First-principles data

crystal, symmetry, case, functional, remark, result
LaF, P3̄, -, r2SCAN meta-GGA, the magnetic order is undecided, maximum atomic magnetic moment μ_max 0.05 Bohr magnetons; magnetic polarization J 0.00 T; Fermi-level spin polarization magnitude 12 %
Cu3AlP2, P3m1, -, r2SCAN+rVV10, -, E_form -0.27 eV per atom
InAl2BS6, P31, -, r2SCAN meta-GGA, -, mean atomic volume 20.4 Å^3/atom
Hf₂VN₄, Pnma, -, r2SCAN meta-GGA, -, maximum atomic magnetic moment μ_max 0.65 Bohr magnetons; magnetic polarization J 0.00 T; E(lowest non-FM order) − E(FM) -43 meV per magnetic atom
MgMnO3, R-3, -, r2SCAN+U, -, G-modulus 103 GPa; modulus of elasticity 260 GPa
MnInAsO₅, P4/nmm, -, r2SCAN+U+rVV10, -, maximum atomic magnetic moment μ_max 3.99 Bohr magnetons; magnetic polarization J 0.00 T; E(lowest non-FM order) − E(FM) -17 meV per magnetic atom
Ru2AgGe, P21, -, r2SCAN meta-GGA, -, mass per unit volume 10.62 g cm⁻³; energy relative to competing phases 79 meV atom⁻¹; crystal binding energy relative to isolated atoms 4.89 eV per atom; DOS at the Fermi level 0.53 per eV per atom
MgBeTe₂, I4̄2d, -, HSE06 hybrid DFT, -, computed smallest direct gap 2.85 eV
MnRuO₄, I4₁md, -, r2SCAN meta-GGA, -, bulk modulus B_0 252 GPa
TaBF₈, P2₁2₁2₁, -, r2SCAN+rVV10, -, mass per unit volume 4.47 g cm⁻³; energy relative to competing phases -1 meV atom⁻¹; crystal binding energy relative to isolated atoms 5.47 eV per atom
Mn2Sc2S5, C2/m, -, r2SCAN+rVV10, -, maximum atomic magnetic moment μ_max 4.04 Bohr magnetons; magnetic polarization J 0.00 T; E(lowest non-FM order) − E(FM) -170 meV per magnetic atom
YNb₂Al₄(3 0 1) slab, I4/mmm, -, r2SCAN meta-GGA, -, WF 3.83 eV
CuCr₄VS₈(1 1 0) slab, Pmma, a different cut, r2SCAN meta-GGA, -, E_surf 0.74 J m⁻²
NbO, Pm3̄m, "double counting: following, bands: r2scan, kelvin: 600", r2SCAN+DMFT at 600 K, -, "percentage of magnetic-ion-derived states at the poorer edge of the DMFT gap E_g, reported as 0 if E_g is zero or set by a wide band 0.00 %; quasiparticle residue from DMFT 0.90"
MnPdGe2, Pmn21, -, r2SCAN meta-GGA, -, maximum atomic magnetic moment μ_max 3.25 Bohr magnetons; magnetic polarization J 0.54 T; Fermi-level spin polarization magnitude 21 %; E(lowest non-FM order) − E(FM) 52 meV per magnetic atom
KTiS₂, R3̄m, -, HSE06 hybrid DFT, -, computed E_g 1.90 eV